First-principles data

According to r²SCAN+U, Ca6MnO8 (Fm-3m) has a shear elastic modulus of 76.6 GPa, a Young's modulus E of 188 GPa, a ν of 0.23, a mass density of 3.41 g/cm3, a bulk modulus −V(∂P/∂V) of 116 GPa and an elastic anisotropy (universal index) of 0.03.
At the r²SCAN + SOC level, Mn3Tl2S6 (C2/m, No. 12) shows a magnetic anisotropy constant K of 0.45 MJ/m³, a MAE of 0.23 meV per magnetic atom, a magnetic anisotropy field H_K of 2.1 T, a hardness parameter κ of 1.41, a theoretical (BH)_max of 57 kJ/m³ and a magnetic polarization J (spin only) of 0.53 T.
At the r2SCAN level, Ta10Ga6N (P-31m) shows a mean ε2 over 800–2500 nm (interband only, no Drude term) of 34.
At the r2SCAN level, Ca4AsP2 (I-42d) shows a real permittivity ε′ at 633 nm of 4.8 and an optical dielectric constant (imaginary part, 633 nm) of 0.33.
According to r2SCAN, AuSb (Cm) has an Au–Sb nearest-neighbor distance of 2.73 Å.
At the r2SCAN level, Ca2Au3In4 (Pnma) shows an avg. Bader charge (Ca) of 1.44 e, an avg. Bader charge (Au) of -1.31 e and an avg. Bader charge (In) of 0.26 e.
At the r2SCAN level, AmLa2 (R-3m, No. 166) shows a density of states at the Fermi level of 0.95 per eV per atom.
According to r²SCAN+rVV10, Ta2CoS6 (C2/m, No. 12) has an electron effective mass along b of 0.75 m_0, an electron m* at 15° relative to [101] of 1.8 m_0 and an electron m* at 3° relative to [10−1] of 13 m_0.
At the r2SCAN level, IrWVTi (F-43m, No. 216) shows an avg. Bader charge (Ti) of 1.39 e, an avg. Bader charge (V) of 1.07 e, an avg. Bader charge (W) of -0.50 e and an avg. Bader charge (Ir) of -1.96 e.
According to r2SCAN, Sn4AuCr (P4/mcc, No. 124) has a chromium 3d occupation number per atom of 5.1, a chromium 3d band centre (filled states only, Fermi level at zero) of -2.20 eV, a gold 5d occupation number per atom of 9.6, a gold 5d band centre (filled states only, Fermi level at zero) of -4.87 eV, a tin 5s occupation number per atom of 1.6 and a tin 5s band centre (filled states only, Fermi level at zero) of -7.02 eV.
According to r2SCAN, Sc6Mg2Fe (Amm2) has a Drude plasma energy ħΩ_p of 1.75 eV, an rms electron group velocity at E_F of 1.77 ×10⁵ m/s, a resistivity–mean free path product (ρλ) of 32.2 ×10⁻¹⁶ Ω m², a minimum plasma energy ħω_p of 1.12 eV, a highest plasma frequency ω_p in any direction of 1.99 eV and a resistivity–mean free path product along the best axis of 25.4 ×10⁻¹⁶ Ω m².
At the r2SCAN level, ordered Hf0.5Zr0.5Cu3 (R-3, No. 148) shows an atomic volume of 14 Å3/atom.
At the r²SCAN+rVV10 level, ZnBa2AsN (P21/m, No. 11) shows an electron m* at 13° relative to [101] of 0.52 m_0, an electron effective mass along b of 0.60 m_0 and an electron m* at 2° relative to [10−1] of 2.3 m_0.
At the r2SCAN level, NbTi3C (C2/m, No. 12) shows a shear elastic modulus of 60.2 GPa, a Young's modulus E of 160 GPa, a ν of 0.33, a mass density of 5.53 g/cm3, a bulk modulus −V(∂P/∂V) of 153 GPa and an elastic anisotropy (universal index) of 0.24.
According to r2SCAN, CuTc4Ti5 (P4/mmm, No. 123) has a Drude plasma energy ħΩ_p of 4.79 eV, an rms electron group velocity at E_F of 3.94 ×10⁵ m/s, a resistivity–mean free path product (ρλ) of 9.98 ×10⁻¹⁶ Ω m², a minimum plasma energy ħω_p of 4.35 eV, a highest plasma frequency ω_p in any direction of 4.99 eV and a resistivity–mean free path product along the best axis of 8.52 ×10⁻¹⁶ Ω m².
According to r2SCAN, Sc3IrCu2 (P-3m1) has an absorption cross section per unit volume of a small sphere in water from 400 to 700 nm of 22 μm²/μm³ and an absorption cross section per unit volume of a small sphere in water from 700 to 1350 nm of 8.6 μm²/μm³.
At the r2SCAN level, Na4PaU3N8 (R-3m) shows a magnetic moment per atom of 0.1 μ_B/atom.
According to r2SCAN, SnGaCu6 (P-6m2, No. 187) has a wavelength of the dip in reflectivity of 610 nm and a reflectivity at the bottom of the spectral dip of 39 %.
At the r2SCAN level, In2Ir4BaGe4 (I-42m, No. 121) shows an energy spacing of the two uppermost valence bands of 0.35 eV.
At the r2SCAN level, FeSi2 (Fm-3m) shows a wavelength of the dip in reflectivity of 440 nm and a reflectivity at the bottom of the spectral dip of 24 %.
According to r2SCAN, BiCd2O6P (Cmc21, No. 36) has an energy spacing of the two uppermost valence bands of 0.03 eV.
According to r²SCAN+rVV10, Y3P2Te (P63/mmc, No. 194) has a shear elastic modulus of 56.8 GPa, a Young's modulus E of 139 GPa, a ν of 0.22, a mass density of 5.12 g/cm3, a bulk modulus −V(∂P/∂V) of 84.1 GPa and an elastic anisotropy (universal index) of 0.17.
At the r²SCAN+U level, SrV2O10P2 (Fdd2, No. 43) shows a V quadrupolar coupling magnitude of 2.99 MHz, a position of the highest-frequency peak in the vanadium NQR spectrum of 0.632 MHz, an EFG tensor eigenvalue V_zz for P of 1.83 ×10²¹ V/m² and an asymmetry parameter of the electric field gradient at P of 0.26.
According to r2SCAN, Pu2RuPt3Si4 (P-4m2) has a plutonium 6d occupation number per atom of 2.6, a plutonium 6d band centre (filled states only, Fermi level at zero) of -3.68 eV, a plutonium 5f occupation number per atom of 5.3, a plutonium 5f band centre (filled states only, Fermi level at zero) of -1.22 eV, a ruthenium 4d occupation number per atom of 7.5 and a ruthenium 4d band centre (filled states only, Fermi level at zero) of -2.65 eV.